compound, space group, system, theory, remark, result
diamond-cubic Ge, Fd-3m, "selenium on a lattice site (SeGe), net spin 0 μB at charge +2 and 1 μB at charge +1", HISS, such values missed their lab check, "photon energy of vertical emission on electron capture at charge +2, if radiative 0.53 eV; vertical photoionization energy for electron emission from charge state +1 0.58 eV; vertical emission energy for radiative capture of a hole by the defect in charge state +1 0.48 eV; vertical absorption energy for exciting a valence band electron to the defect at charge +2 0.54 eV"
alpha-quartz SiO2, P3221, "germanium interstitial (Ge_i), in the lowest form on its migration path", DD-r2SCAN, not checked against measurements, "lowest principal value of the force dipole tensor at defect charge q = +2, Fermi level at the top of the valence band (positive when it dilates the crystal) -1.9 eV; intermediate principal double-force moment of the defect (elastic dipole, positive = expansive), charge +2, Fermi level at the top of the valence band 3.0 eV; most positive principal value of the elastic dipole tensor for charge state +2, Fermi level pinned at the VBM (positive for an expansive defect) 8.3 eV"
a-In-Zn-O (cation ratio In:Zn = 1:3), -, "In atom (bonded to 4 O; to 5 O without the defect; 2.65 Å from the defect) at an O vacancy holding one H (charge +1; as H on metal; the missing O was bonded to 1 In and 3 Zn; nearest metals Zn at 1.9 Å, Zn at 1.9 Å, Zn at 2.5 Å, In at 2.7 Å and In at 3.3 Å)", HSE06 on r2SCAN geometries, "such values missed their lab check, which had only other elements; a learned potential made the glass; the structure isn't a minimum in HSE06", ¹¹⁵In NQCC (C_Q) -258 MHz
ML WS2 atop polar ML CuInP2S6, -, "2×2 on 1×1 cells, the polar layer strained to fit, the polar layer's dipole away from WS2, which lies on its side without the Cu", HSE06 on r2SCAN+rVV10 geometries, not checked against measurements, valence band maximum relative to the vacuum above (at K in the supercell's folded zone) -6.126 eV; proportion of the valence-band-edge state localised in layer 1 from the bottom 0.00 %; proportion of the valence-band-edge state localised in layer 2 from the bottom 100 %; energy of the conduction band bottom at the supercell zone center relative to the top-side vacuum -4.806 eV; wavefunction weight on layer 1 from the bottom at the conduction band edge E_c 98 %; wavefunction weight on layer 2 from the bottom at the conduction band edge E_c 2 %
clean RuAl(110) surface, -, "C atom (in CO; bonded to O, and to 2 Ru of the surface) of reacted tricarbonyl(2,3-dimethylbutadiene)ruthenium (split into C8H10O2Ru (on Al and Ru) and CO (on Ru)), coverage 1.00 per nm²", PBEsol ΔSCF on r2SCAN+rVV10 geometries, "its lab check passed, but had no case like this; other products may be lower", "C 1s binding energy (referenced to the Fermi level, calibrated to one measured line) 285.57 eV"
free pair of neutral lithium and technetium atoms, -, "lowest electronic state found, relative to the separate atoms", scalar-relativistic PBE0, not checked against measurements, two-body interaction energy at 0.35 Å separation 797.6 eV; two-body interaction energy at 0.4 Å separation 565.0 eV; two-body interaction energy at 0.45 Å separation 407.0 eV; two-body interaction energy at 0.5 Å separation 298.7 eV; two-body interaction energy at 0.6 Å separation 170.0 eV; two-body interaction energy at 0.7 Å separation 102.3 eV
MoCl4 adsorbed on the Mo (111) facet, -, -, rev-vdW-DF2, "this method missed its lab check; some starts fell apart, so it may be short-lived", "chemisorption or physisorption energy (negative if bound) -5.66 eV; formation energy relative to Mo(s), HCl(g) and H2(g) -6.13 eV"
O(Hf)2 dangling-bond defect near the a-HfO2/ML-WSe2 interface, -, "1.6 Å into the amorphous HfO2 from interface 1, Fermi level at the VBM of monolayer WSe2, against H2 molecules", HISS, one site in one model; not checked against measurements, E_form(q = 0) with respect to the H-passivated site 2.92 eV; E_form(q = -1) with respect to the H-passivated site 2.07 eV